| crystal | case | functional | remark | net s spin on the atom (in its PAW sphere) [electrons] | net p spin on the atom (in its PAW sphere) [electrons] | net d spin on the atom (in its PAW sphere) [electrons] |
|---|---|---|---|---|---|---|
| amorphous InGaZnO4 | In atom (neighbours O at 2.06, 2.10, 2.13, 2.18 and 2.21 Å; nearest metal Zn at 3.09 Å; 2.35 Å from the defect) at an O vacancy (charge +1; the missing O was bonded to 2 In, 1 Ga and 1 Zn; nearest metals Zn at 2.2 Å, In at 2.3 Å, In at 2.3 Å, Ga at 2.5 Å and Zn at 3.3 Å) | HSE06 on r2SCAN geometries | a learned potential made the glass; the structure isn't a minimum in HSE06; it may ionize in a larger cell; this form is never the stable one in HSE06 | 0.004 | -0.001 | 0.000 |